bare (110)-oriented tungsten surface, C atom (in C6H5S; bonded to H and 2 C, and to W of the surface; C-C 1.44 to 1.47 Å, C-surface W 2.20 Å; one of 2 alike) of reacted PhSH (split into C6H5S (on W) and H (on W)), surface coverage 0.88 nm⁻² by RPBE ΔSCF on r2SCAN+rVV10 geometries (remark: its lab check passed, but had no case like this; other products may be lower) => binding energy of the C 1s photoemission line (zero at the Fermi level, calibrated using one measured line) 283.97 eV
amorphous In-Ga-Zn oxide (In:Ga:Zn = 3:1:2), O atom (neighbours In at 2.07 Å (which has 5 O), In at 2.08 Å (4 O), In at 2.19 Å (6 O); 2.3 Å from the defect) at an O vacancy holding one H (charge +1; as H on metal; the missing O was bonded to 2 In and 1 Ga; nearest metals Ga at 1.8 Å, In at 2.2 Å, In at 2.4 Å, Ga at 3.4 Å and Zn at 3.5 Å) by HSE06 on r2SCAN geometries (remark: such values missed their lab check; a learned potential made the glass) => C_Q(¹⁷O) 5.42 MHz, electric field gradient asymmetry parameter 0.30
a-In–Ga–Zn–O with cation ratio In:Ga:Zn = 5:1:3, O atom (neighbours Ga at 1.86 Å (which has 4 O), Zn at 1.96 Å (4 O), In at 2.22 Å (6 O), In at 2.41 Å (6 O)), pristine structure from quench run 4 by r2SCAN ΔSCF (remark: not checked against measurements; a learned potential made the glass) => oxygen 1s core-level binding energy minus its mean value in the film without defects 0.14 eV
a-In–Ga–Zn–O with cation ratio In:Ga:Zn = 1:1:4, In atom (bonded to 6 O; 3.76 Å from the defect) at interstitial H (charge -1; as a hydroxyl; nearest metals In at 2.5 Å, Zn at 2.7 Å, Zn at 2.7 Å, Zn at 2.7 Å and Zn at 2.7 Å) by r2SCAN meta-GGA (remark: such values missed their lab check, which had only other elements; a learned potential made the glass; metals trap two of the electrons, and in HSE06 such forms are almost never as stable as charge +1; includes a lasting rearrangement of the glass) => ¹¹⁵In NQCC (C_Q) 106 MHz, electric field gradient asymmetry parameter 0.64
thermal ALD of Mo on Mo(110) from Mo(C6H6)(CO)3, then CH3CH2OH, doses: 10 Pa for 2 s then 100 Pa for 10 s, with 5 s purges by a mean-field microkinetic model on r2SCAN+rVV10//rev-vdW-DF2 (worse than guessing on published processes) (remark: this model missed its lab check; the model has no sink for the precursor's carbon, so any that stays limits growth; no growth of Mo, with solid C favoured; that may be false, as this functional puts deposition too far uphill) => net growth per cycle (GPC) of Mo at 200 °C 0.00 atoms/nm²
germanium (Ge) in Fd3̄m, cubic, ordered alloy formed by replacing 1 out of every 2 Ge atoms with Si, GeSi (F4̄3m), uncharged cell, pure shear stress on (111) along [112̄], other stresses zero by r2SCAN meta-GGA => length of the most stretched Ge–Si bond at 0% shear strain 2.402 Å, length of the most stretched Ge–Si bond at 1.4% shear strain 2.405 Å, length of the most stretched Ge–Si bond at 3.5% shear strain 2.411 Å, length of the most stretched Ge–Si bond at 7% shear strain 2.420 Å, length of the most stretched Ge–Si bond at 10.5% shear strain 2.428 Å, length of the most stretched Ge–Si bond at 14% shear strain 2.435 Å
gas-phase bond fission of CrOCl₂ yielding CrCl₂ + O by B2GP-PLYP-D3(BJ)//ωB97X-D3(BJ) (remark: not checked against measurements; spin-contaminated) => bond dissociation energy at 0 K 4.80 eV
layer of adsorbed Al(CH₃) on the Al-terminated γ-TiAl(110) slab, lateral cell area: 1.37 nm² by rev-vdW-DF2 (remark: not checked against measurements) => E_form per adsorbate (mean, 0.7 nm⁻², reference states Al(s), CH₄(g), H₂(g)) -0.28 eV, E_form per adsorbate (mean, 4.4 nm⁻², reference states Al(s), CH₄(g), H₂(g)) -0.24 eV, E_form per adsorbate (mean, 5.8 nm⁻², reference states Al(s), CH₄(g), H₂(g)) -0.10 eV, E_form per adsorbate (mean, 7.3 nm⁻², reference states Al(s), CH₄(g), H₂(g)) 0.00 eV, E_form per adsorbate (mean, 8.8 nm⁻², reference states Al(s), CH₄(g), H₂(g)) 0.11 eV, E_form per adsorbate (mean, 9.5 nm⁻², reference states Al(s), CH₄(g), H₂(g)) 0.22 eV
Cu (111), bare, reaction Mo(NtBu)2(NMe2)2 → Mo(NtBu)(NMe2)2* + NtBu* (Mo(NtBu)2(NMe2)2 = bis(tert-butylimido)bis(dimethylamido)molybdenum), slab cell with a surface area of 1.48 nm² by r2SCAN+rVV10 (remark: this method missed its lab check on barriers) => activation barrier from the adsorbed state 1.16 eV, apparent barrier (transition state vs. separated reactants) -0.81 eV
aqueous equilibrium [MoO3(OH)]⁻ + H3PO4 + H2O ⇌ [MoO2(HPO4)(OH)(H2O)2]⁻, ligand, in any protonation state: phosphate by r2SCAN-D4/SMD//B3LYP-D4 with no outer waters (remark: not checked against measurements, and ωB97M-V/SMD's mean absolute error on binding constants is 8.1 log units) => log K at 25 °C 2.0
W(001)/Hf₀.₅Zr₀.₅O₂ (orthorhombic)/W(001) + 6.0 O/nm², O atom (bonded to 1 Al at 1.80 Å, 1 W at 2.01 Å and 1 Zr at 2.20 Å; bonded to the added Al; 1.9 Å into the orthorhombic Hf0.5Zr0.5O2 from the electrode's outer plane that the polarization points towards) at Al on Zr's site (3.1 Å into the orthorhombic Hf0.5Zr0.5O2 from the electrode's outer plane that the polarization points towards) in a stack by PBEsol ΔSCF on r2SCAN geometries (remark: atoms' shifts narrowly missed their lab check; one small model of the interface; the stack has a lower, rebuilt form; the shift's zero is unsure by a few tenths of an eV) => core-level O 1s binding-energy shift (relative to the mean line 3 to 5.5 Å from the metal in the orthorhombic Hf0.5Zr0.5O2 without the defect) -0.44 eV, initial-state part of the O 1s shift (relative to the mean line 3 to 5.5 Å from the metal in the orthorhombic Hf0.5Zr0.5O2 without the defect) -0.19 eV, final-state (screening) part of the O 1s shift (relative to the mean line 3 to 5.5 Å from the metal in the orthorhombic Hf0.5Zr0.5O2 without the defect) -0.25 eV
TiSi₂O₆ with an amorphous structure, one H2 molecule, saddle-point configuration at one model cell's migration bottleneck, inside a ring containing 1 Ti, 7 Si and 8 O, centre 1.78 Å from the nearest atom of the guest-free glass, minimum guest–host distance 2.24 Å (H–O) by r2SCAN+rVV10 (remark: a learned potential made the glass) => guest harm. vib. freq. (highest, glass fixed) 4460 cm⁻¹, harmonic wavenumber ν̃ of the 2nd highest guest mode in a rigid glass matrix 660 cm⁻¹, 3rd highest harmonic frequency of the guest (host atoms fixed) 510 cm⁻¹, 4th highest guest harmonic frequency in the frozen-host approximation 390 cm⁻¹, 5th highest guest harmonic frequency in the frozen-host approximation 220 cm⁻¹
amorphous InGaZnO4, In atom (bonded to 6 O; 3.62 Å from the defect) at an O vacancy (charge +2; the missing O was bonded to 2 Ga and 1 Zn; nearest metals Zn at 1.9 Å, Ga at 2.1 Å, Ga at 2.7 Å, In at 3.6 Å and Ga at 3.8 Å) by r2SCAN meta-GGA (remark: not checked against measurements; a learned potential made the glass; includes a lasting rearrangement of the glass; without the cell's charged background, about 0.2 eV higher per unit of positive charge; with the core hole its sign may differ) => initial-state In 1s binding energy relative to the average for indium in the defect-free film -0.12 eV, In 1s BE shift (initial state only, same atom, defective minus pristine) 0.06 eV
lutetium-doped wurtzite GaN (4.17% of cation sites), fully relaxed, single Ga₄₆Lu₂N₄₈ SQS by r2SCAN+rVV10 (remark: the same calculation in HSE06 missed its lab check) => calculated E_g (counting any defect levels) 2.41 eV
gas-phase reaction e + BFI → BF + I⁺ + 2e by r2SCAN-D4//ωB97X-D3(BJ) (remark: not checked against measurements) => thermodynamic energy threshold E_thr at 0 K 12.12 eV
silicon (100) surface, 2×1 dimer reconstruction, with one hydrogen atom on each dimer atom, reaction Si-H* + Hacac → Si-acac* + H2 (Hacac = acetylacetone (enol)), slab cell with a surface area of 1.18 nm² by HSE06-D3(BJ)//r2SCAN+rVV10 (remark: r2SCAN+rVV10 missed its lab check on barriers; a higher saddle may lie on the way) => activation barrier from the adsorbed state 1.38 eV, apparent barrier (transition state vs. separated reactants) 0.95 eV
Sb (single atom) / free-standing pristine 1L 1T-ZrS₂ by rev-vdW-DF2 on r2SCAN+rVV10 geometries (remark: the same calculation in r2SCAN+rVV10 missed its lab check; may not be converged) => E_b at the lowest-energy site, relative to the free atom (positive = bound) 0.94 eV, transition-state energy relative to the isolated atom, for passage through the sheet 1.80 eV
carbon impurity at the Σ5 (310)[001] symmetric tilt boundary in fcc iridium, interstitial segregant, 1.07 atoms/nm² of boundary by LAK + Landauer transport (remark: the same calculation in r2SCAN missed its lab check on pure metals' clean boundaries; may not be converged) => Δγ_GB (specific resistance change from the clean GB) -0.008 fΩ m², resistance–area product (RA) 0.811 fΩ m², R̄ 62.0 %, area-normalized Landauer conductance 0.7645 ×10¹⁵ S/m²
HF-assisted Si(NH₂)₃-NH₂ + H2O reaction (aqueous Si–N cleavage, silicon nitride cluster model), 3 additional explicit H₂O, etchant at 1 mol L⁻¹, associative reaction path by ωB97M-V/C-PCM//B3LYP-D4 (remark: this method missed its lab check; ωB97M-V's Si-N barriers are far below those from measured etch rates) => Gibbs free energy barrier at 25 °C (largest rise from the reactants or any preceding minimum, including off-path minima) 69.2 kJ mol⁻¹, log10 of the reaction rate per bond in 1/s from the Eyring equation at 25 °C with 1 M etchant 0.7
Si DB (three O back bonds) with the DB atom replaced by As near the interface of SiO₂ on the (0001) and (000-1) faces of 4H-SiC, 4.6 Å into the amorphous SiO₂ from interface 1, the Si face (0001) of 4H-SiC against SiO₂ by r2SCAN meta-GGA (remark: one site in one model; not checked against measurements) => passivation reaction energy (negative if exothermic) exchanging atoms with grey As and Si (Fermi level at mid-gap of 4H-SiC) 1.78 eV
structurally rearranged OH-functionalized amorphous Al₂O₃ surface following OH-to-F ligand exchange at 1.8 nm⁻², reaction OH(surface) + HF(g) → F(surface) + H2O(g), A = 1.11 nm² per surface cell by r2SCAN+rVV10 (remark: not checked against measurements; one patch of a glass that a learned potential made) => mean energy change of the reaction on going from zero to this coverage -0.52 eV, average reaction energy from 0.9 per nm² to this coverage -0.45 eV
quartz (silicon(IV) oxide) in P3₂21, trigonal, Hᵢ–C_{O} center, most stable configuration of each charge state by HSE06 hybrid DFT (remark: not checked against measurements) => Ω_rel at q = 0 10.6 Å^3
Si-C bond breaking by aqueous F⁻ etchant on SiC or SiCO (both represented by the Si(OH)₃-CH₂SiH₃ cluster), 1 further explicit water, etchant at 1 mol/L, associative path by LC-ωPBE-D3(BJ)/SMD//B3LYP-D4 (remark: this method missed its lab check; with so few waters the separated reactants lie too high, so the etchant seems too reactive) => relative Gibbs energy of the pre-reactive complex (25 °C, separated reactants as zero) -7.5 kJ mol⁻¹, free energy of the Si–F bond-forming transition state TS1 relative to the isolated reactants at 25 °C 19.6 kJ mol⁻¹, Gibbs energy of the addition intermediate at 25 °C measured from the isolated reactants 10.0 kJ mol⁻¹, Gibbs free energy change ΔG on going from the separated reactants to the second TS (Si–C scission and hydrogen transfer) at 25 °C 111.3 kJ mol⁻¹, Gibbs free energy change from the separated reactants to the product complex at 25 °C -68.5 kJ mol⁻¹
gaseous CHCCHCO by PBE0-D3(BJ) => magnitude of the electric dipole moment, μ 0.88 D, HOMO energy (E_HOMO) -6.73 eV, calculated ΔE_HOMO-LUMO 5.25 eV, ZPE 111.8 kJ mol⁻¹, entropy S°(T) at T = 298 K 295 J/(mol K)
CuAu-I Ga₀.₅Al₀.₅As, P_{Al}, chemically ordered alloy, growth conditions giving the lowest formation energy, Δμ(P) = -0.24 eV, Δμ(Al) = -1.25 eV with respect to elemental P and Al by r2SCAN with HSE06 band edges (remark: not checked against measurements) => defect formation energy ΔH_D,q (q = +2, E_F = E_V) 0.38 eV, defect formation energy ΔH_D,q (q = +1, E_F = E_V) 1.13 eV, defect formation energy ΔH_D,q (q = 0, E_F = E_V) 2.25 eV, defect formation energy ΔH_D,q (q = -1, E_F = E_V) 4.02 eV, formation energy with the Fermi level at midgap 2.05 eV
nickel monosilicide (NiSi) in Pnma, orthorhombic, Pt_{Si} by LAK + defect scattering theory (remark: not checked against measurements) => direction-averaged residual resistivity per atomic percent in the dilute limit 13.7 μΩ cm per at.%
wurtzite GaN in P63mc, interstitial F, charge +1, atom: N with 1 F at 1.52 Å and 3 Ga at 1.96 to 2.00 Å, 1.5 Å from the defect by HSE06 ΔSCF on r2SCAN geometries (remark: such values missed their lab check) => ΔBE(N 1s) vs. defect-free bulk 3.03 eV
a single Co adatom on bare TiN(100) by r2SCAN+rVV10 (remark: this method missed its lab check on barriers; functionals disagree on its spin) => E_a for hopping along the fast-diffusion direction 0.233 eV
gas-phase dissociative ionization e⁻ + GaH3(NCMe) → GaH2(NCMe)⁺ + H + 2 e⁻, NCMe: acetonitrile by PBE0-D3(BJ)//ωB97X-D3(BJ) (remark: not checked against measurements) => thermodynamic energy threshold E_thr at 0 K 8.69 eV
bare (0001)-oriented ruthenium surface, ordered monolayer of the alkyne C6H10 (R-C≡CH → RCC* + ½ H2, R = butyl), coverage 4.54 molecules nm⁻², 2 per surface cell by rev-vdW-DF2 (remark: this kind of calculation missed its lab check; such changes were mostly too negative) => ΔWF upon coating -1.40 eV
Re_Ta substitutional defect in amorphous TaN, unweighted average over sites by r2SCAN meta-GGA (remark: a learned potential made the glass) => Q_B(Re) 0.90 e, V_Bader(Re) 14.5 Å^3, local magnetic moment of Re 0.0 μB, shortest interatomic distance from Re 2.06 Å
β-Si₃N₄(0001) surface terminated with 6.0 OH nm⁻² and 6.0 NH nm⁻², reaction O-H* + HfCpCl3 → O-Hf(C5H5)Cl2* + HCl (HfCpCl3 = trichloro(cyclopentadienyl)hafnium), slab cell with a surface area of 1.50 nm² by ωB97M-V//r2SCAN+rVV10 (remark: r2SCAN+rVV10 missed its lab check on barriers; the slab has a lower form) => apparent barrier (transition state vs. separated reactants) -0.16 eV